formula & symmetry & system & method & result \\
\hline
orthorhombic Cr$_{3}$Mn$_{2}$V$_{3}$ & Pmmm & substitutional Sn on the Cr site (next to 2 Cr and 6 V), 1 out of 12 & PBEsol & ΔE$_{sub}$ 1.5 eV \\
rhombohedral Al$_{3}$GaInSb$_{5}$ & R3m & substitutional As on the Sb site (site 3 of 5), 1 out of 20 & r2SCAN & calculated max. energy gap near E$_{F}$ 0.448 eV; calculated energy of the lowest unoccupied state relative to the highest occupied state 0.448 eV \\
rhombohedral Ga$_{3}$InO$_{8}$Pb$_{2}$ & R$\bar{3}$m & - & HSE06 & energy of mixing ΔE$_{mix}$ (reference states: PbIn$_{2}$O$_{4}$ and PbGa$_{2}$O$_{4}$, both in space group Fd$\bar{3}$m) -18.73 meV per atom \\
orthorhombic CoGe$_{4}$Mo & Pmc2$_{1}$ & neutral native Mo interstitial, 24-site supercell, all Δμ = 0 relative to the elemental phases & r2SCAN+rVV10 & formation energy E$_{f}$ 3.3 eV \\